compound  symmetry  system  method  Seebeck coefficient α with DOS-proportional scattering at an n-type carrier density of 10²⁰ cm⁻³ and 300 K [μV/K]  Seebeck coefficient at room temperature and a hole concentration of 10²⁰ cm⁻³ (scattering rate proportional to the DOS) [μV/K]
Li2MgSiO4  I-4  temperature: 300, bands: hse06, doping: 20  Boltzmann transport with scattering in proportion to the density of states (r2SCAN's bands fitted to HSE06's, without spin-orbit coupling)  -45  378
La4AsP3  Pm-3m, no. 221  temperature: 300, doping: 20  scattering in proportion to the density of states in r2SCAN with spin-orbit coupling  -31  42